Computed values

1. GeSSe [C2], C2 order: HSE06+D3(BJ) (remark: doubtful: it includes the strain energy of another functional's geometry) energy relative to the ordered I212121 structure 1.272 meV atom⁻¹
2. ordered Sn$_{0.125}$Si$_{0.375}$Ge$_{0.5}$ [No. 121]: HSE03 (remark: doubtful: it includes the strain energy of another functional's geometry) energy relative to the ordered I212121 structure 0.680 meV atom⁻¹